r2SCAN run on orthorhombic GaMn6LaGe5 (Amm2, orthorhombic) finished: electrons per atom (filled shells, Ge 4p) = 3.0, band centre from the Fermi level (filled shells, Ge 4p) = -3.23 eV